Computed values

formula; symmetry; case; functional; remark; surface energy γ [J m-2]
Mg-La-Ni-Ga compound MgLaNi₂Ga₂; #164; (112̄0) surface, 6.3-Å-thick slab; DFT (PBEsol); -; 1.37
Fr2Ni3Te4; Fmmm; (110) surface, 8.6 Å film; DFT (r2SCAN); -; 0.56
Ag-Cu compound AgCu₅; #123; (110) surface, 3.7-Å-thick slab; BEEF-vdW; doubtful: it includes the strain energy of another functional's geometry; 1.18
platinum palladium telluride (PtPdTe₄); #12; (110) surface, 7.9-Å-thick slab; DFT (PBEsol); -; 0.77
Nb₄B₂SnAs; #187; (112̄0) surface, 8.3-Å-thick slab; DFT (PBEsol); -; 2.71
magnesium lanthanum phosphide (MgLa₂P₂); #127; (101) surface, 10.6-Å-thick slab; OFR2; doubtful: it includes the strain energy of another functional's geometry; 1.44
rhodium nickel silicide (Rh₄NiSi₂); #166; (101̄1) surface, 10.3-Å-thick slab; hybrid DFT (HSE06); doubtful: it includes the strain energy of another functional's geometry; 1.66
La2SnSe5; Pbam; (100) surface, 8.1 Å film; MACE-MPA-0 (machine-learned potential); -; 0.29